Computed values

r2SCAN+rVV10 gives an individual palladium atom adsorbed on Si(111) whose outermost atoms are each terminated by one hydrogen atom (remark: the saddle lies beneath the surface) a shortest interatomic distance to Si at the top of the lowest hopping barrier of 2.39 Å and a zTS − z_top(clean) for the lowest-barrier hop of -3.37 Å.
r2SCAN+rVV10 gives a single Au adatom on bare CoSi2(111), ending in a Si-Co-Si trilayer a nearest-neighbor Si distance at the lowest-energy site of 2.48 Å, a vertical adatom height in the most favourable adsorption site, referenced to the clean surface's outermost atom of 1.05 Å, a Bader charge at the preferred adsorption site of -0.56 e and an abs(ms) of the adatom from Hirshfeld partitioning, lowest-energy adsorption site of 0.00 μ_B.